First-principles data

[PBEsol] tetragonal In₂TeN (space group P4/mmm, No. 123) (remark: doubtful: the cell and its end members may not have kept one structure): E_mix (ref. InTe and InN, both Fm3̄m) = 780.8 meV/atom
[r²SCAN+SOC] tetragonal HgZnSi₂Bi₄ (space group I4̄, No. 82): electronic DOS in a window of about ±0.2 eV centered on the Fermi energy = 0.092 states/eV per atom
[PET-MAD-S 1.6 (machine-learned potential)] tetragonal Ga₂PdRu (space group P4/mmm, No. 123): volume per atom = 13.8 A^3/atom
[PBEsol] tetragonal InHCl (space group I4/mmm, No. 139), under 2 GPa pressure: calculated minimum direct band gap = 2.477 eV
[r²SCAN] tetragonal Ru₂GaV (space group P4/mmm, No. 123): electronic DOS in a window of about ±0.2 eV centered on the Fermi energy = 0.369 states/eV per atom, ⟨vF⟩ = 3.642 10⁵ m/s
[PET-OMat-S (machine-learned potential)] La2Zn4AlGa3 (space group C222): formation energy from the elements = -0.49 eV per atom
[PBEsol] rutile-type ruthenia, +3.6% [110]/[001] shear strain: dimensionless electron–phonon coupling λel-ph = 0.857, electronic mean free path at room temperature = 4.322 nm
[HISS] tetragonal Ge₁₃C (space group I4̄m2, No. 119), -1% (001) biaxial strain: strain energy = 2.263 meV/atom, average in-plane stress (tensile positive) = -1.788 GPa
[HSE06+BSE] cubic gallium orthotantalate (space group F4̄3m, No. 216): ground-state direct-exciton binding energy = 1.717 eV, lowest optically allowed excitonic transition energy = 4.923 eV, index of refraction n at a wavelength of 589 nm accounting for electron-hole attraction = 1.636
[HISS+SOC] monoclinic GaIn₃SeS₃ (space group Pm, No. 6), -3% (001) biaxial strain: calculated minimum direct band gap = 2.997 eV
[PBEsol] trigonal Ag₂CaS₂ (space group P3̄m1, No. 164): lowest ω_opt(Γ) (< 0 if imaginary) = 78.42 cm⁻¹
[BEEF-vdW] cubic Ta₄ScHf (space group F4̄3m, No. 216): volume per atom = 20.5 A^3/atom